{"formula": "AuCd2AlS4", "sg": "I-42m", "xc": "DFT (r2SCAN)", "me* [m₀]": 0.17}
{"formula": "Zn3S2Te", "sg": "R3m", "xc": "DFT (PBEsol)", "me* [m₀]": 0.13}
{"formula": "Hg2Mg2Se3Te", "sg": "P-4m2", "xc": "DFT (r2SCAN)", "me* [m₀]": 0.09}
{"formula": "CaCuBiTe3", "sg": "P2_1/m", "xc": "DFT (r2SCAN)", "remark": "doubtful", "me* [m₀]": 0.33}
{"formula": "CaZn2As2", "sg": "P-3m1", "case": "-3% biaxial strain in the (0001) plane", "xc": "DFT (PBEsol)", "remark": "doubtful", "me* [m₀]": 0.30}
{"formula": "TiSe2Br2", "sg": "C2/m", "xc": "r2SCAN+D3(BJ)", "remark": "doubtful", "me* [m₀]": 1.38}
{"formula": "SrSnPbTe3", "sg": "Imm2", "xc": "SCAN+rVV10", "me* [m₀]": 0.12}
{"formula": "Na4AgF4Br", "sg": "Cm", "xc": "DFT (r2SCAN)", "me* [m₀]": 0.53}